Compound  System  Theory  Remark  Reaction energy (each species adsorbed separately) [eV]
the reaction SiH2I2* → SiH2I* + I* on Si-terminated CoSi2(111) precovered with 3.4 (EtCp) per nm²  1.49 nm² cell  RPBE//rev-vdW-DF2  not checked against measurements; the layer rearranges into a higher form than its reference, and a lower one may exist; the layer has a lower arrangement that the search missed  -0.68